Computed values

When an O atom (neighbours Zn at 1.93 Å (which has 4 O), Ga at 1.96 Å (4 O), Zn at 2.01 Å (5 O), In at 2.21 Å (6 O); 2.51 Å from the defect) at interstitial H (charge -1; as H on metal; nearest metals Ga at 1.7 Å, Zn at 1.7 Å, Zn at 2.8 Å, Ga at 3.1 Å and Zn at 3.2 Å) in amorphous InGaZnO4 is calculated with r2SCAN (remark: such values missed their lab check; a learned potential made the glass; usually not the lowest form at this charge; the sign means little, as η is near 1), the ¹⁷O quadrupole coupling constant (C_Q) is 1.76 MHz and the η_Q is 0.94.